Calculated properties

Formula; System; Theory; Remark; Result
Ce-doped tetragonal HfO2 (P42/nmc) with 9.38% of the cation sites substituted; 0 GPa, Hf29Ce3O64 quasirandom supercell, single configuration; r2SCAN+rVV10; -; "density 10.228 g/cm³; effective polar phonon frequency 165 cm-1"
aqueous cleavage of the Si-Ge bond of Si(OSiH3)3-GeH3 (a cluster model of SiGe under its native oxide) by water; associative mechanism, in pure water, 3 extra water molecules treated explicitly; ωB97M-V/SMD//B3LYP-D4; "this method missed its lab check; ωB97M-V's barriers for Ge and SiGe are far above those from measured etch rates"; "Gibbs energy barrier at 25 °C (largest rise from the reactants or any minimum reached first) 92.3 kJ/mol; log10 of the Eyring rate per bond in s⁻¹ (25 °C, in pure water) -3.4"